H3 Lu1 O3 in Pm | the RPA on parting layers (on PBE's orbitals, with r2SCAN+D4's spacing and relaxation) | ACFDT-RPA exfoliation energy E_exf 37.9 meV/Å²